DFT results

Sc4AlGe7 (I-4m2)
functional: r2SCAN
Sc 3d orbital occupancy per atom: 2.0
DOS-weighted average of E − E$_F$ over occupied Sc 3d states: -1.90 eV
Al 3p orbital occupancy per atom: 2.0
DOS-weighted average of E − E$_F$ over occupied Al 3p states: -3.85 eV
Ge 4s orbital occupancy per atom: 1.4
DOS-weighted average of E − E$_F$ over occupied Ge 4s states: -8.30 eV

orthorhombic AgNbO$_3$ (Pbcm)
functional: r2SCAN + spin-orbit coupling
valence-band spin-splitting energy: 0.00 meV
linear-in-k valence-band spin-splitting parameter: 0.00 eV Å
spin-splitting energy ΔE (CB): 0.00 meV
spin-splitting strength α in the conduction band: 0.00 eV Å

CaAg2Zn (Pnma)
functional: r2SCAN
average Ca Bader charge: 1.40 e
average Ag Bader charge: -0.65 e
average Zn Bader charge: -0.11 e

SrFe$_3$O(PO$_4$)$_3$ (P2$_1$/m)
functional: r2SCAN+U
bulk/shear modulus ratio: 2.09
P-wave velocity V$_P$: 6.43 km s⁻¹
speed of sound (transverse waves): 3.47 km s⁻¹
mean sound speed: 3.88 km s⁻¹
T$_D$: 499 K
minimum lattice thermal conductivity κ$_{min}$: 1.4 W/m·K

Sr$_2$MgGa$_3$Sn$_4$ (P$\bar{4}$m2)
functional: r2SCAN
absolute value of eQV_zz/h at the magnesium nucleus: 1.87 MHz
highest nuclear quadrupole resonance frequency of magnesium: 0.560 MHz

C$_6$H$_4$Cl$_2$CoN$_2$ (Pnma)
functional: r2SCAN+rVV10
average Bader volume of Co: 10.2 Å3
average Bader volume of C: 10.2 Å3
average Bader volume of N: 17.8 Å3
average Bader volume of H: 5.8 Å3
average Bader volume of Cl: 27.1 Å3

Rb$_2$MgPa$_2$Te$_6$ (C2/m)
functional: r2SCAN+rVV10
maximum spin moment within an atomic sphere: 1.07 μ_B

BaIrPdGe$_2$ (I$\bar{4}$m2)
functional: r2SCAN
heat of formation: -0.66 eV atom⁻¹

TiTaAuC (R3m)
functional: r2SCAN
CIE 1976 lightness: 76
CIE 1976 a* coordinate: 9
b*: 1
C*$_{ab}$: 9

Ni6PdPt3 (P21/m)
functional: r2SCAN
local magnetic moment on Pd: 0.29 μ_B

Ca$_2$Cu$_4$InSn$_3$ (P$\bar{4}$m2)
functional: r2SCAN
V$_{zz}$(Ca): 0.95 ×10²¹ V/m²
asymmetry parameter η of the Ca EFG tensor: 0.32
absolute value of eQV_zz/h at the calcium nucleus: 0.938 MHz
highest nuclear quadrupole resonance frequency of calcium: 0.199 MHz
V$_{zz}$(In): -7.35 ×10²¹ V/m²
asymmetry parameter η of the In EFG tensor: 0.00

ordered RhIn$_{0.75}$Ga$_{0.25}$ (P4/mmm)
functional: r2SCAN
ρλ along the worst axis: 18.6 ×10⁻¹⁶ Ω m²

Ba$_2$Rh$_4$SnSb$_3$ (P$\bar{4}$m2)
functional: r2SCAN
heat of formation: -0.75 eV atom⁻¹

Fe$_5$Rh$_2$Pd$_2$ (C2/m)
functional: r2SCAN
Fe 3d PDOS at E$_F$ (states/eV/Fe atom): 0.69
Rh 4d PDOS at E$_F$ (states/eV/Rh atom): 0.61
Pd 4d PDOS at E$_F$ (states/eV/Pd atom): 0.34

KNiBr$_3$ (P6$_3$/mmc)
functional: HSE06
calculated band gap: 3.56 eV

Zr$_4$TiSiSb$_2$ (I4/mcm)
functional: r2SCAN
Zr 4d orbital occupancy per atom: 3.3
DOS-weighted average of E − E$_F$ over occupied Zr 4d states: -1.99 eV
Ti 3d orbital occupancy per atom: 3.0
DOS-weighted average of E − E$_F$ over occupied Ti 3d states: -1.40 eV
Si 3p orbital occupancy per atom: 2.9
DOS-weighted average of E − E$_F$ over occupied Si 3p states: -3.40 eV

Ti$_4$ZnSn (C2/m)
functional: r2SCAN
V$_{zz}$(Zn): 7.24 ×10²¹ V/m²
asymmetry parameter η of the Zn EFG tensor: 0.17
absolute value of eQV_zz/h at the zinc nucleus: 21.4 MHz
highest nuclear quadrupole resonance frequency of zinc: 6.38 MHz
V$_{zz}$(Sn): -4.11 ×10²¹ V/m²
asymmetry parameter η of the Sn EFG tensor: 0.46

AgMg$_2$WO$_6$ (P1)
functional: r2SCAN
magnetic ordering (Curie) temperature: 31 K
magnetic transition temperature (MFA): 42 K
Curie–Weiss temperature: 42 K
spin wave (SW) bandwidth W$_{SW}$: 36 meV
magnon stiffness constant D: 82 meV Å²
exchange constant A: 0.29 pJ/m

La2YRu (Pnma)
functional: r2SCAN
unscreened Drude plasma energy: 1.91 eV
smallest eigenvalue of the unscreened plasma frequency tensor: 1.75 eV
position of the lowest plasmon resonance: 11.20 eV
LSPR quality factor −ε′/ε″ (λ = 633 nm): 0.05
opaque-surface solar absorptance α$_{sol}$: 38 %
daylight transmittance of a 10 nm film: 20 %

C$_{12}$H$_{16}$CoN$_2$O$_6$ (C2/c)
functional: r2SCAN+rVV10 shifted to the HSE06 gap
threshold energy for direct absorption of 1 per micrometer: 4.62 eV
calculated offset of the absorption onset above the band gap: 0.53 eV
threshold energy for direct absorption of 10 per micrometer: 4.68 eV
direct absorption coefficient at 589 nm: 0.00 per μm
ideal solar conversion efficiency of a 0.5 micron thick PV cell without phonon-assisted absorption: 0.0 %

Rb6SrCl8 (Fm-3m)
functional: r2SCAN+rVV10
effective mass of electrons: 0.47 mₑ

PdAu$_3$Ga$_3$ (C2/m)
functional: r2SCAN
imaginary part of the interband dielectric function at 0.5 eV: 72
imaginary part of the interband dielectric function at 0.75 eV: 60
imaginary part of the interband dielectric function at 1 eV: 52
imaginary part of the interband dielectric function at 1.25 eV: 40
imaginary part of the interband dielectric function at 1.5 eV: 36
imaginary part of the interband dielectric function at 2 eV: 23

Li3RhF6 (R-3)
functional: HSE06
calculated minimum direct band gap: 4.70 eV
bandgap calculated with spin–orbit coupling (SOC): 4.59 eV

HfNb$_3$Ga$_2$C$_2$ (P3m1)
functional: r2SCAN
density of states at the Fermi level: 0.35 per eV per atom